First-principles data

DD-PBE0 on HSE06 geometries run on wurtzite ZnO (P63mc), Pt on Zn's site, charge +1, spin 1/2, about Cs symmetry, nucleus: Zn with 4 O at 1.96 to 2.01 Å, 3.05 Å from the atom with the most spin, mean of 2 alike (remark: the isotropic part lacks core polarization) finished: ⁶⁷Zn isotropic hyperfine interaction A_iso = -7.27 MHz, axial hyperfine parameter b(⁶⁷Zn) (where A∥ = a + 2b) = -0.70 MHz